Compound & Space group & Functional & Electron mass (in the ab plane) [m_e] \\
\hline
MgMoN2 & P63/mmc & r²SCAN & 0.43 \\